Computed values

C49 HfSi$_2$ (spin-orbit: if heavy) was studied in Ziman's formula (on r2SCAN's electron-phonon coupling, with PBEsol's spin-orbit correction), where its (1/ρ)(dρ/dT) of the phonon-limited resistivity at 300 K in r2SCAN with any SOC correction equals 0.402 % per K.
Within time-dependent r2SCAN, Na$_2$MnTiS$_4$ (space group P2/m, #10) is found to have a main peak position of the TDDFT energy-loss function of 19.2 eV.